DFT results

Calculations on cubic TiNbMo₂ (space group Fm3̄m) with MACE-MPA-0 (machine-learned potential) yield a softest optical mode frequency at q = 0 (negative if unstable) of 160.1 cm⁻¹. Calculations on InBiFe2O6 (space group R3) with DFT-PBE yield a maximum spin magnetic moment on a single atom of 3.575 Bohr magnetons. With SevenNet-0 (machine-learned potential), we obtain for tetragonal La₂TiScO₆ (space group P4/mmm) a polycrystalline shear modulus in the Voigt-Reuss-Hill approximation of 52.64 GPa, a VRH Young's modulus of 141.9 GPa, an elastic modulus C11 of 226.1 GPa, an elastic modulus C12 of 133.2 GPa, an elastic modulus C13 of 108.1 GPa and an elastic modulus C33 of 247.4 GPa. With DFT-PBE, we obtain for cubic Sc2O3 (space group Ia-3) a formation energy of -3.56 eV atom⁻¹. As measured, it has a formation enthalpy of -1910.6 kJ/mol, or -3.9604 eV/atom.